rhombohedral BiSbTe₂S in R3m, electron carriers
functional: r²SCAN + SOC
remark: The undoped crystal's own electrons and holes change the coefficient by 10 μV/K or more up to 10¹⁸ per cm³ at 300 K, up to 10¹⁹ at 600 K and up to 10¹⁹ at 900 K, and the second set's often at heavier doping and lower temperature too. Those values hang on the gap, and on giving electrons and holes the same relaxation time. r2SCAN usually makes a gap too narrow. HSE06 gives these bands a gap of 0.05 eV
Seebeck coefficient at 900 K (doping 1e+18 per cm³): -20 μV/K

naldrettite (Pd₂Sb), electron carriers
functional: HSE06 + SOC
Seebeck coefficient at 900 K (doping 1e+21 per cm³): 3 μV/K

tysonite LaF₃ in P3̄c1, electron carriers
functional: HSE06 + SOC
remark: The electrons are so heavy that they may hop rather than move in bands, which the calculation assumes
Seebeck coefficient at 900 K (doping 1e+18 per cm³): -924 μV/K
Seebeck coefficient at 900 K (doping 1e+19 per cm³): -725 μV/K
Seebeck coefficient at 900 K (doping 1e+20 per cm³): -527 μV/K
Seebeck coefficient at 900 K (doping 1e+21 per cm³): -328 μV/K

rhombohedral BiSb₃Te₆ in R3m, p-type carriers
functional: r²SCAN + SOC
remark: The undoped crystal's own electrons and holes change the coefficient by 10 μV/K or more up to 10¹⁹ per cm³ at 300 K, up to 10¹⁹ at 600 K and up to 10²⁰ at 900 K, and the second set's often at heavier doping and lower temperature too. Those values hang on the gap, and on giving electrons and holes the same relaxation time. r2SCAN usually makes a gap too narrow. HSE06 gives these bands a gap of 0.13 eV
Seebeck coefficient at 900 K (doping 1e+21 per cm³): 82 μV/K

marcasite FeTe₂, electron carriers
functional: HSE06 + SOC
Seebeck coefficient at 900 K (doping 1e+18 per cm³): -556 μV/K
Seebeck coefficient at 900 K (doping 1e+19 per cm³): -631 μV/K
Seebeck coefficient at 900 K (doping 1e+20 per cm³): -437 μV/K
Seebeck coefficient at 900 K (doping 1e+21 per cm³): -248 μV/K

orthorhombic ScB₂C₂ in Pbam, electron carriers
functional: r²SCAN + SOC
remark: The undoped crystal's own electrons and holes change the coefficient by 10 μV/K or more up to 10²¹ per cm³ at 300 K, up to 10²¹ at 600 K and up to 10²¹ at 900 K, and the second set's often at heavier doping and lower temperature too. Those values hang on the overlap, and on giving electrons and holes the same relaxation time. r2SCAN can close a real gap
Seebeck coefficient at 900 K (doping 1e+20 per cm³): -6 μV/K

spinel Al₂ZnSe₄, electron carriers
functional: HSE06 + SOC
Seebeck coefficient at 900 K (doping 1e+18 per cm³): -618 μV/K
Seebeck coefficient at 900 K (doping 1e+19 per cm³): -421 μV/K
Seebeck coefficient at 900 K (doping 1e+20 per cm³): -232 μV/K
Seebeck coefficient at 900 K (doping 1e+21 per cm³): -82 μV/K

Li8Pb3 in R-3m, holes
functional: HSE06 + SOC
Seebeck coefficient at 900 K (doping 1e+21 per cm³): 5 μV/K

orthorhombic Al₂Sr₃Si₂ in Immm, electron carriers
functional: r²SCAN + SOC
remark: The undoped crystal's own electrons and holes change the coefficient by 10 μV/K or more up to 10²¹ per cm³ at 300 K, up to 10²¹ at 600 K and up to 10²¹ at 900 K, and the second set's often at heavier doping and lower temperature too. Those values hang on the overlap, and on giving electrons and holes the same relaxation time. r2SCAN can close a real gap. HSE06 gives these bands no gap
Seebeck coefficient at 900 K (doping 1e+20 per cm³): -9 μV/K

51R-SiC, p-type carriers
functional: HSE06 + SOC
Seebeck coefficient at 900 K (doping 1e+18 per cm³): 737 μV/K
Seebeck coefficient at 900 K (doping 1e+19 per cm³): 539 μV/K
Seebeck coefficient at 900 K (doping 1e+20 per cm³): 342 μV/K
Seebeck coefficient at 900 K (doping 1e+21 per cm³): 156 μV/K

Mg(HSeO3)2 in P21/c, holes
functional: HSE06 + SOC
remark: The holes are so heavy that they may hop rather than move in bands, which the calculation assumes
Seebeck coefficient at 900 K (doping 1e+18 per cm³): 825 μV/K
Seebeck coefficient at 900 K (doping 1e+19 per cm³): 627 μV/K
Seebeck coefficient at 900 K (doping 1e+20 per cm³): 428 μV/K
Seebeck coefficient at 900 K (doping 1e+21 per cm³): 227 μV/K

monoclinic BiAsTe₃ in P2₁/m, p-type carriers
functional: HSE06 + SOC
Seebeck coefficient at 900 K (doping 1e+19 per cm³): -6 μV/K

inverse spinel Ga₂MgO₄ in Imma, p-type carriers
functional: HSE06 + SOC
Seebeck coefficient at 900 K (doping 1e+18 per cm³): 873 μV/K
Seebeck coefficient at 900 K (doping 1e+19 per cm³): 674 μV/K
Seebeck coefficient at 900 K (doping 1e+20 per cm³): 476 μV/K
Seebeck coefficient at 900 K (doping 1e+21 per cm³): 285 μV/K

CaC₂-III, p-type carriers
functional: HSE06 + SOC
Seebeck coefficient at 900 K (doping 1e+18 per cm³): 872 μV/K
Seebeck coefficient at 900 K (doping 1e+19 per cm³): 673 μV/K
Seebeck coefficient at 900 K (doping 1e+20 per cm³): 475 μV/K
Seebeck coefficient at 900 K (doping 1e+21 per cm³): 277 μV/K

monoclinic YAs₃O₉ in Cc, electron carriers
functional: r²SCAN + SOC
Seebeck coefficient at 900 K (doping 1e+21 per cm³): -47 μV/K

hexagonal PdLaP in P6₃/mmc, electron carriers
functional: HSE06 + SOC
Seebeck coefficient at 900 K (doping 1e+19 per cm³): -6 μV/K